DFT results

RPA@r²SCAN gives Cd2Au2InSn (P-4m2) an alloy formation enthalpy from the F-43m parent compounds CdAuSn and CdAuIn of 0.842 meV atom⁻¹.

PBEsol+DMFT gives W3VSe8 (P-6m2) a highest long-lived on-site d-electron moment in the paramagnetic (PM) phase of 0.611 Bohr magnetons and a largest unscreened (instantaneous) d-shell local moment of 1.898 Bohr magnetons.